Simulation summary

formula & case & functional & remark & result \\
\hline
gaseous SnF3(OH) & name: trifluoro(hydroxo)tin & B2GP-PLYP-D3(BJ)//ωB97X-D3(BJ) & not checked against measurements & vertical IE 13.21 eV; IE_ad 12.13 eV; VEA 1.14 eV; adiabatic electron affinity E$_{ea}$ 2.08 eV; anion vertical detachment energy 3.73 eV \\
gaseous In(NMe2)2 & name: bis(dimethylamido)indium & B2GP-PLYP-D3(BJ)//ωB97X-D3(BJ) & not checked against measurements & vertical IE 7.12 eV; VEA 1.54 eV; adiabatic electron affinity E$_{ea}$ 2.00 eV; anion vertical detachment energy 2.19 eV \\
gaseous SnCl2(NCMe) & name: (acetonitrile)dichlorotin & CCSD(T)//ωB97X-D3(BJ) & not checked against measurements & vertical IE 9.63 eV; IE_ad 8.56 eV; VEA 0.40 eV; electron affinity (adiabatic, anion in loosely held pieces) 1.51 eV; vertical electron detachment energy of the weakly bound anionic fragment complex 2.20 eV \\
gaseous ZnBrI & name: bromoiodozinc & r2SCAN-D4//ωB97X-D3(BJ) & this method's mean absolute error is over its lab check's limit & vertical IE 9.64 eV \\